## CdFeGe$_2$O$_6$ (space group C2/c, no. 15)
TM results
magnetization M: 0.00 Bohr magnetons per atom

## (10-10)-oriented CrRh$_5$ surface (space group P-62m, no. 189), 4.0 Å thick film
optB88-vdW results
magnetization M: 0.29 Bohr magnetons per atom

## NbMnCoGa, (110)-oriented film, thickness ≈ 10 Å, Fe substituted for the outermost Co
DFT (r2SCAN) results
magnetization M: 0.94 Bohr magnetons per atom

## (100)-oriented CoPt$_3$Ni$_2$ surface (space group C2/m, no. 12), 12.9 Å thick film
hybrid DFT (HSE06) results
magnetization M: 0.95 Bohr magnetons per atom

## CrZrTaC$_3$ (space group Imm2, no. 44)
DFT (r2SCAN) results
magnetization M: 0.42 Bohr magnetons per atom

## (001)-oriented Eu$_5$Pd$_2$ surface (space group C2/c, no. 15), 3.8 Å thick film
DFT (r2SCAN) results
magnetization M: 5.26 Bohr magnetons per atom

## Mn$_5$Ge, (100)-oriented film, thickness ≈ 7 Å, Fe substituted for the outermost Mn
DFT (PBEsol) results
remark: doubtful
magnetization M: 1.10 Bohr magnetons per atom

## (0001)-oriented MnNi$_3$ surface (space group P6$_3$/mmc, no. 194), 8.1 Å thick film
AM05 results
magnetization M: 1.27 Bohr magnetons per atom

## Co (space group Fm-3m, no. 225)
DFT (PBEsol) results
magnetization M: 1.61 Bohr magnetons per atom
experiment: saturation moment per atom 1.751 μB (β)

## VOF2 (space group Imm2), sheet, 2 layers
BEEF-vdW results
magnetization M: 0.25 Bohr magnetons per atom

## (100)-oriented Fe$_3$Ni$_4$Ga surface (space group I4/mmm, no. 139), 7.1 Å thick film
DFT (PBEsol) results
magnetization M: 1.26 Bohr magnetons per atom

## (001)-oriented Pd$_2$Ni surface (space group I4/mmm, no. 139), 21.8 Å thick film
DFT (r2SCAN) results
magnetization M: 0.55 Bohr magnetons per atom

## CeCoSb$_2$ (space group P4/nmm, no. 129)
DFT (PBEsol) results
magnetization M: 0.20 Bohr magnetons per atom

## Ni$_8$N (space group Fm-3m, no. 225)
DFT (PBEsol) results
magnetization M: 0.26 Bohr magnetons per atom

## PtCo$_3$Ni (space group Cm, no. 8)
DFT (PBEsol) results
magnetization M: 1.20 Bohr magnetons per atom

## Cs$_2$LiFeCl$_6$, (110)-oriented film, thickness ≈ 14 Å, I substituted for the outermost Cl
HISS results
magnetization M: 0.47 Bohr magnetons per atom